r²SCANh gives SnBaO$_{2}$ (P2$_{1}$/c, monoclinic) a calculated minimum direct energy gap of 2.32 eV.

DD-r²SCANH with spin-orbit coupling gives TlSbO$_{2}$ (C2/c, monoclinic) a smallest vertical gap relative to the band gap E$_{g}$, both from DD-r2SCANH of 0.98 eV.

r2SCAN meta-GGA predicts that the (114) surface of Ho5Tl3 (I4/mcm) has a specific surface energy of 1.13 J/m².

B3LYP predicts that KCd11(CN2)12 (C2/m) has a crystal density of 4.32 g/cm³ and an energy above the convex hull of competing phases of 120 meV atom⁻¹.